First-principles data

| formula | case | functional | remark | shortest interfacial C–Ni bond, adsorbate C to surface Ni [Å] | shortest interfacial O–Al bond, adsorbate O to surface Al [Å] | shortest interfacial N–Al bond, adsorbate N to surface Al [Å] | length of the longest C-C bond within the adsorbed species [Å] | r(C–O) within the adsorbate [Å] | longest C-N bond length in the adsorbate [Å] |
|---|---|---|---|---|---|---|---|---|---|
| CH$_3$N(CH$_3$)CH$_2$C(CH$_3$)O* on Al/Ni-terminated NiAl(110) precovered with 6.4 O*/nm² | 0.94 nm² cell | rev-vdW-DF2 | the surface itself rearranges; the layer rearranges into a higher form than its reference, and a lower one may exist; the search may have missed a lower arrangement of the layer | 2.00 | 1.90 | 2.12 | 1.54 | 1.50 | 1.50 |